Computed values

VTiN₂ (space group Pmm2, no. 25) (+2% biaxial strain in the (010) plane, other dimensions held) was studied in PET-MAD-S 1.6 (machine-learned potential), where its energy relative to the unstrained structure equals 16.01 meV/atom and its average in-plane stress (tensile positive) equals 14.04 GPa.
Within PBE+SOC, ordered Zr₀.₅Hf₀.₅N (space group P-6m2, no. 187) is found to have a calculated band gap of 0.00 eV.